MgCdVO4 (space group Cm) was studied in DFT (PBEsol), where its bulk modulus equals 126 GPa. NaSe3 (space group Imm2, No. 44) was studied in DFT (PBEsol), where its bulk modulus equals 20 GPa. Within hybrid DFT (HSE06), SrZnGa (space group P6_3/mmc, No. 194) (remark: doubtful: it relaxed to a cell whose proportions differ from the given one's by over 8%) is found to have a bulk modulus of 38 GPa. Within DFT (PBEsol), Ca2O2Cl3 (space group C2/m, No. 12) is found to have a bulk modulus of 18 GPa. Within MACE-MPA-0 (machine-learned potential), Ba3Mg3AsP2H3 (space group R3, No. 146) is found to have a bulk modulus of 47 GPa. YScPdCu (space group Amm2, No. 38) was studied in PET-OMat-S (machine-learned potential), where its bulk modulus equals 80 GPa. Within DFT (r2SCAN), Sc4S3O3 (space group C2, No. 5) is found to have a bulk modulus of 100 GPa. Within DFT (PBEsol), Ti2VAu (space group Ama2) is found to have a bulk modulus of 172 GPa. Within DFT (PBEsol), CsLaSeTe (space group R3m, No. 160) is found to have a bulk modulus of 30 GPa. Within HSE12s, ZrIrAgAl (space group F-43m, No. 216) is found to have a bulk modulus of 172 GPa. Within PET-OMat-S (machine-learned potential), Ti4Ni3Cu (space group Pmmm, No. 47) is found to have a bulk modulus of 148 GPa. HfRuPdGa (space group I-4m2) was studied in hybrid DFT (HSE06), where its bulk modulus equals 193 GPa. Ca2Cu4Se3S (space group Cm, No. 8) was studied in PET-MAD-S 1.6 (machine-learned potential), where its bulk modulus equals 69 GPa. Within vdW-DF3-opt2, TaVNi2Al2 (space group P-4m2, No. 115) is found to have a bulk modulus of 158 GPa. Within DFT (PBEsol), NbSi4C5 (space group I-4, No. 82) is found to have a bulk modulus of 208 GPa. Within DFT (PBEsol), Zr4NiCu (space group Cmmm) is found to have a bulk modulus of 124 GPa.